Computed values

## LuCrC2 (Pnma)
DFT-r2SCAN results
magnetic moment per atom: 0.18 Bohr magnetons per atom

## Sn2Cs2BrCl5 (P21/c, no. 14)
DD-RSH-CAM with spin-orbit coupling results
computed bandgap: 4.26 eV

## InSb2S4Cl (C2/m, no. 12)
DFT-HSE06 results
computed bandgap: 1.88 eV

## Pb9In4Hg4 (I4/m, no. 87)
DFT-r2SCAN results
D_calc: 10.67 g/cm³
atomisation energy per atom: 2.15 eV per atom
density of states at the Fermi level: 0.457 per eV per atom

## Li5AuN2 (C2/m)
DFT-r2SCAN results
magnetic moment per atom: 0.00 Bohr magnetons per atom

## ThBi2B2O8 (R-3m, no. 166)
DFT-HSE06 results
computed direct gap Eg^dir: 4.52 eV

## SnSrN2 (P63/mmc, no. 194)
DFT-r2SCAN results
minimum direct band gap in r2SCAN (starting point of the model): 1.43 eV

## Hg2SCN (P-1, no. 2)
optB88-vdW results
ΔEf: 0.23 eV per atom